| Formula | Space group | Case | Method | Remark | Result |
|---|---|---|---|---|---|
| Hf₂NbSn | P4/mmm | - | PET-OMat-S (machine-learned potential) | - | bulk modulus 120 GPa |
| ZrPtAg | I4mm | - | DFT (LDA) | - | volume 17 Å³/atom |
| Ta₂NbRu | P4/mmm | biaxial ε∥ = -0.75%, (100) plane | DFT (r2SCAN) | without LO-TO splitting | highest zone-center phonon frequency 258 cm-1 |
| molybdenum monophosphide | P6₃/mmc | - | hybrid DFT (HSE06) | - | density of states within about 0.2 eV of the Fermi level 0.317 states/eV per atom |
| MgVO₂ | C2/m | uniaxial strain ε = -1% along [100] | DFT-PBEsol | - | net magnetic moment 0.0 μB/atom |
| MgPb2SnSe4 | C2/m | at 3 GPa | DFT (r2SCAN) | - | volume 25 Å³/atom |
| MnFeInGa | Pmmm | biaxial ε∥ = -2%, (010) plane | DFT (r2SCAN) | - | lowest optical phonon at the zone centre (negative if imaginary) 110.2 cm⁻¹ |
| AgAuBr₂Cl₂ | P1̄ | biaxial ε∥ = -4.5%, (001) plane | DFT (LDA) | - | calculated smallest direct gap 0.271 eV |